ruthenium vanadium oxide (RuV₂O₆) (space group No. 14) | r²SCAN+U (remark: the magnetic order is undecided) | magnetic moment: 0.22 μB/atom